r2SCAN with HSE06 band edges gives a Be-on-Ge antisite (BeGe) in ZnBeGe2N4 (I-4) (2b site (0, 0, 0.5)) (remark: further charges may be stable) a (-2/-1) double acceptor level above the valence band of 1.64 eV and a (-2/-1) double acceptor level below the conduction band of 2.18 eV. DD-RSH-CAM gives a Nb-for-Ti substitution (NbTi) in orthorhombic barium metatitanate (remark: further charges may be stable; By its imaginary polar vibration the perfect crystal would distort at 0 K, and these numbers are for the undistorted form) a luminescence band width at 300 K for capture of a hole by the defect with charge 0 of 0.75 eV.